DFT results

* CuBiF₄ (#166): PBE+D3(BJ) (remark: doubtful) hole mass (harmonic mean over directions) 6.232 m_e